Computed values

1. hexagonal CuAuK2Te2 (P-6m2): MACE-MPA-0 (machine-learned potential) G_Hill 14.19 GPa, Hill-averaged Young's modulus 35.79 GPa, elastic stiffness coefficient c11 79.97 GPa, elastic stiffness coefficient c12 37.39 GPa, elastic stiffness coefficient c13 5.18 GPa, elastic stiffness coefficient c33 23.84 GPa
2. monoclinic ordered Ba2Mg0.5Cd0.5Bi2 (Cm): SevenNet-l3i5 (machine-learned potential) G_Hill 6.42 GPa, Hill-averaged Young's modulus 17.43 GPa, highest zone-center phonon frequency of the computed cell 193.4 cm^-1, ΔH_mix relative to Ba2MgBi2 (Cmc21) and Ba2CdBi2 (Cmc21) -1.548 meV atom⁻¹, ν_VRH 0.358, polycrystalline longitudinal sound velocity 2.205 km s⁻¹
3. tetragonal NbTaVC3 (P4mm): PET-OMat-S (machine-learned potential) G_Hill 173.3 GPa, Hill-averaged Young's modulus 434.5 GPa, elastic stiffness coefficient c11 525.8 GPa, elastic stiffness coefficient c12 223.0 GPa, elastic stiffness coefficient c13 142.4 GPa, elastic stiffness coefficient c33 576.7 GPa
4. tetragonal TlZnCsCl4 (I4mm): PET-MAD-S 1.6 (machine-learned potential) G_Hill 6.44 GPa, Hill-averaged Young's modulus 17.06 GPa, elastic stiffness coefficient c11 33.45 GPa, elastic stiffness coefficient c12 7.58 GPa, elastic stiffness coefficient c13 8.89 GPa, elastic stiffness coefficient c33 28.62 GPa